{"compound": "CaAu2F12", "space_group": "P-4m2", "method": "r²SCAN+rVV10", "exfoliation energy [meV/Å²]": 10.0, "exfoliation energy [meV/atom]": 24, "exfoliation energy from a better stacking [meV/Å²]": 10.4, "layer ionisation energy [eV]": 10.28}
{"compound": "Ba6Pt2P", "space_group": "C2/m", "method": "r²SCAN+rVV10", "exfoliation energy [meV/Å²]": 32.2, "exfoliation energy [meV/atom]": 196, "layer states at Fermi level [per eV per atom]": 0.55, "layer work function [eV]": 2.65, "layer thickness between outermost nuclei [Å]": 3.30}
{"compound": "PdF2", "space_group": "P21/c", "method": "r²SCAN+rVV10", "exfoliation energy [meV/Å²]": 22.6, "exfoliation energy [meV/atom]": 85, "exfoliation energy from a better stacking [meV/Å²]": 25.1, "layer ionisation energy [eV]": 7.05, "layer electron affinity [eV]": 5.75}
{"compound": "RbOsOBr4", "space_group": "C2/m", "method": "r²SCAN+rVV10", "exfoliation energy [meV/Å²]": 16.4, "exfoliation energy [meV/atom]": 70, "layer ionisation energy [eV]": 6.43, "layer electron affinity [eV]": 6.12}
{"compound": "Ba8AgAu3", "space_group": "R-3m", "method": "r²SCAN+rVV10", "exfoliation energy [meV/Å²]": 29.4, "exfoliation energy [meV/atom]": 190, "layer states at Fermi level [per eV per atom]": 0.61, "layer work function [eV]": 2.62, "layer thickness between outermost nuclei [Å]": 3.44}
{"compound": "Sn2As2Te5", "space_group": "P-3m1", "method": "r²SCAN+rVV10", "exfoliation energy [meV/Å²]": 21.2, "exfoliation energy [meV/atom]": 37, "layer ionisation energy [eV]": 4.60}
{"compound": "Ba6Au2Ga", "space_group": "Fmmm", "method": "r²SCAN+rVV10", "exfoliation energy [meV/Å²]": 43.5, "exfoliation energy [meV/atom]": 238, "layer states at Fermi level [per eV per atom]": 0.94, "layer work function [eV]": 2.88, "layer net moment [μB per formula unit]": 0.99}
{"compound": "CoTaTe2", "space_group": "P21/c", "method": "r²SCAN+rVV10", "exfoliation energy [meV/Å²]": 23.4, "exfoliation energy [meV/atom]": 72, "layer work function [eV]": 4.55, "layer thickness between outermost nuclei [Å]": 4.62, "layer spacing in the crystal [Å]": 7.47}
{"compound": "Sr3Ni", "space_group": "Cmcm", "method": "r²SCAN+rVV10", "exfoliation energy [meV/Å²]": 48.9, "exfoliation energy [meV/atom]": 264, "layer states at Fermi level [per eV per atom]": 0.80, "layer work function [eV]": 2.76, "layer net moment [μB per formula unit]": 0.11}
{"compound": "GeS", "space_group": "Cmcm", "method": "r²SCAN+rVV10", "exfoliation energy [meV/Å²]": 30.9, "exfoliation energy [meV/atom]": 114, "layer ionisation energy [eV]": 4.75, "layer electron affinity [eV]": 3.20, "layer thickness between outermost nuclei [Å]": 2.41}
{"compound": "PuHIBr", "space_group": "R3m", "method": "r²SCAN+rVV10", "exfoliation energy [meV/Å²]": 13.8, "exfoliation energy [meV/atom]": 48, "layer step in vacuum level [eV]": 0.05}
{"compound": "C11H16Ag4I4N4", "space_group": "P2/c", "method": "r²SCAN+rVV10", "exfoliation energy [meV/Å²]": 17.4, "exfoliation energy [meV/atom]": 37, "layer ionisation energy [eV]": 4.85}
{"compound": "PdBr", "space_group": "R-3m", "method": "r²SCAN+rVV10", "exfoliation energy [meV/Å²]": 19.6, "exfoliation energy [meV/atom]": 61, "layer states at Fermi level [per eV per atom]": 0.56, "layer work function [eV]": 5.04, "layer thickness between outermost nuclei [Å]": 4.15}
{"compound": "GeSe", "space_group": "Cmcm", "method": "r²SCAN+rVV10", "exfoliation energy [meV/Å²]": 28.0, "exfoliation energy [meV/atom]": 113, "layer ionisation energy [eV]": 4.44, "layer electron affinity [eV]": 3.43, "layer thickness between outermost nuclei [Å]": 2.61}
{"compound": "CaC", "space_group": "C2/m", "method": "r²SCAN+rVV10", "exfoliation energy [meV/Å²]": 70.0, "exfoliation energy [meV/atom]": 235, "layer states at Fermi level [per eV per atom]": 0.45, "layer work function [eV]": 3.51, "layer thickness between outermost nuclei [Å]": 2.95}
{"compound": "ZrWMoO8", "space_group": "P3m1", "method": "r²SCAN+rVV10", "exfoliation energy [meV/Å²]": 31.7, "exfoliation energy [meV/atom]": 88, "layer step in vacuum level [eV]": 0.28}
{"compound": "ThTe2Br2", "space_group": "C2/m", "method": "r²SCAN+rVV10", "exfoliation energy [meV/Å²]": 15.0, "exfoliation energy [meV/atom]": 77, "layer ionisation energy [eV]": 5.78}
{"compound": "Y7C3OI6", "space_group": "Pmma", "method": "r²SCAN+rVV10", "exfoliation energy [meV/Å²]": 12.0, "exfoliation energy [meV/atom]": 31, "layer states at Fermi level [per eV per atom]": 0.22, "layer work function [eV]": 3.95, "layer thickness between outermost nuclei [Å]": 8.60}
{"compound": "InS", "space_group": "P63/mmc", "method": "r²SCAN+rVV10", "exfoliation energy [meV/Å²]": 15.2, "exfoliation energy [meV/atom]": 49, "exfoliation energy from a better stacking [meV/Å²]": 15.6, "layer ionisation energy [eV]": 6.67}
{"compound": "SiSe2", "space_group": "P21/c", "method": "r²SCAN+rVV10", "exfoliation energy [meV/Å²]": 14.2, "exfoliation energy [meV/atom]": 60, "layer ionisation energy [eV]": 6.15, "layer electron affinity [eV]": 3.19}
{"compound": "YBiCl6", "space_group": "C2", "method": "r²SCAN+rVV10", "exfoliation energy [meV/Å²]": 9.6, "exfoliation energy [meV/atom]": 49, "layer ionisation energy [eV]": 8.08}
{"compound": "TaV2Se6", "space_group": "C2/m", "method": "r²SCAN+rVV10", "exfoliation energy [meV/Å²]": 20.5, "exfoliation energy [meV/atom]": 72, "exfoliation energy from a better stacking [meV/Å²]": 22.4, "layer states at Fermi level [per eV per atom]": 0.18, "layer band overlap [eV]": 0.33}
{"compound": "CuS2Cl", "space_group": "P21/c", "method": "r²SCAN+rVV10", "exfoliation energy [meV/Å²]": 16.5, "exfoliation energy [meV/atom]": 72, "layer ionisation energy [eV]": 6.09, "layer electron affinity [eV]": 4.95}
{"compound": "NiCo2O6", "space_group": "Cmce", "method": "r²SCAN+U+rVV10", "exfoliation energy [meV/Å²]": 21.2, "exfoliation energy [meV/atom]": 48, "exfoliation energy from a better stacking [meV/Å²]": 22.7, "layer ionisation energy [eV]": 8.75}